* hydroxylated m-ZrO2(-111) at a bridging OH coverage of 4.5 nm⁻², surface Zr atom (bonded to 6 O, and to Cl of the adsorbate; 1.6 Å below the adsorbate-free surface's top heavy atom; one of 2 alike) beside the adsorbed product of the step O-H* + SiCl4 → O-SiCl3* + HCl, θ = 0.75 nm⁻²: HSE06 ΔSCF on r2SCAN+rVV10 geometries (remark: its lab check passed, but had no case like this; its calibration, in a metal, may not carry over; the product may have lower forms; less sure for a transition metal in a compound) Zr 3d5/2 core-electron binding energy (CEBE) from the adsorbate-free substrate's vacuum level on a scale anchored to one measured line 186.12 eV